Calculated properties

MgRu$_{2}$Ge (Cmcm, no. 63) | r²SCAN | resistivity times mean free path along worst axis 29.4 ×10⁻¹⁶ Ω m²
SrGa2Ge (Pnma) | r²SCAN | resistivity times mean free path along worst axis 84.6 ×10⁻¹⁶ Ω m²
Ni$_{3}$Rh$_{2}$Pt$_{4}$ (C2/m, no. 12) | r²SCAN | resistivity times mean free path along worst axis 11.9 ×10⁻¹⁶ Ω m² | spin polarisation of current -1 %
Mg2Pt3Ga2 (R-3m) | r²SCAN | resistivity times mean free path along worst axis 125 ×10⁻¹⁶ Ω m²
BaNi$_{2}$Al$_{9}$ (P6/mmm, no. 191) | r²SCAN | resistivity times mean free path along worst axis 21.6 ×10⁻¹⁶ Ω m²
FeNi (Pmma) | r²SCAN | resistivity times mean free path along worst axis 11.2 ×10⁻¹⁶ Ω m² | spin polarisation of current 61 %
Fe$_{14}$ZnGa (Cmmm, no. 65) | r²SCAN | resistivity times mean free path along worst axis 13.7 ×10⁻¹⁶ Ω m² | spin polarisation of current 67 %
Sc$_{4}$RhZn$_{2}$In (R$\bar{3}$m, no. 166) | r²SCAN | resistivity times mean free path along worst axis 19.3 ×10⁻¹⁶ Ω m²